Simulation summary

At the r2SCAN+rVV10 level, Si7AsH7 (P1) shows a formation enthalpy of 0.02 eV atom⁻¹.
According to r2SCAN meta-GGA, Pd6SbTe2 (I4mm) has a formation enthalpy of -0.37 eV atom⁻¹.
According to r2SCAN meta-GGA, W4TcSiB2 (I4/mcm) has a formation enthalpy of -0.27 eV atom⁻¹.
According to r2SCAN meta-GGA, BiInCs2H2 (Imm2) has a formation enthalpy of -0.39 eV atom⁻¹.
According to r2SCAN+D4, NO2ClF2 (P-1) has a formation enthalpy of -0.48 eV atom⁻¹.
According to r2SCAN+rVV10, CdMgCs2Cl6 (P-3m1) has a formation enthalpy of -2.10 eV atom⁻¹.
At the r2SCAN+rVV10 level, 3R-GaCuO2 shows a formation enthalpy of -1.55 eV atom⁻¹.
At the r2SCAN meta-GGA level, Li3NaCsCl5 (Pm) shows a formation enthalpy of -2.09 eV atom⁻¹.
Experiment gives BaSiO3 (P212121) a formation enthalpy of -1623.6 kJ/mol (298 K). At the r2SCAN+rVV10 level, BaSiO3 (Pnma) shows a formation enthalpy of -3.21 eV atom⁻¹.
According to r2SCAN meta-GGA, Ti2O3(OH)2·2H2O (C2/m) has a formation enthalpy of -1.92 eV atom⁻¹.
According to HSE06 hybrid DFT, K2TlPO4 (Imm2) has a formation enthalpy of -2.01 eV atom⁻¹.
According to r2SCAN meta-GGA, LuNaF4 (P21/c) has a formation enthalpy of -3.86 eV atom⁻¹.